{"formula": "Sc₂TeI₄", "sg": "Im3̄m, No. 229", "xc": "r²SCAN+rVV10", "density ρ [g/cm3]": 4.52, "ΔE vs. competing phases [meV atom⁻¹]": 58, "cohesive energy per atom [eV atom⁻¹]": 3.77}
{"formula": "Ba₂MnO₃I", "sg": "P4/nmm, No. 129", "xc": "r²SCAN+rVV10", "density ρ [g/cm3]": 5.92, "ΔE vs. competing phases [meV atom⁻¹]": 86, "cohesive energy per atom [eV atom⁻¹]": 5.08, "density of states at the Fermi energy [per eV per atom]": 0.20}